{"formula": "Ru₃As₁₀P₂", "sg": "P-1, #2", "xc": "DFT-r2SCAN", "average electron effective mass [mₑ]": 0.38}
{"formula": "Ge₃Sn₂Se₄Te", "sg": "R3m, #160", "xc": "PET-OMAD-S (machine-learned potential)", "Voigt–Reuss–Hill shear modulus [GPa]": 18.65, "aggregate Young's modulus Y (VRH) [GPa]": 48.65, "elastic tensor component C11 [GPa]": 87.41, "elastic tensor component C12 [GPa]": 24.46, "elastic tensor component C13 [GPa]": 31.76, "elastic tensor component C33 [GPa]": 42.55}